{"compound": "hydroxylated wurtzite ZnO(0001) surface with 5.6 OH per nm² in bridge sites", "system": "surface Zn atom (bonded to 4 O; 1.2 Å below the adsorbate-free surface's top heavy atom; one of 2 alike) beside intact adsorbed ClF3, adsorbed at a surface density of 0.92 × 10¹⁴ per cm²", "method": "PBEsol ΔSCF on r2SCAN+rVV10 geometries", "remark": "its lab check passed, but had no case like this; the slab has an unscreened polarization field; partly dissociated, with a bond stretched by over 18%; the slab's own field lowers the top's lines by roughly 0.2 eV against the substrate's; at best metastable, as a reacted form is lower; a bond of the surface opens", "Zn 2p3/2 core-level shift with respect to the substrate line [eV]": 0.53}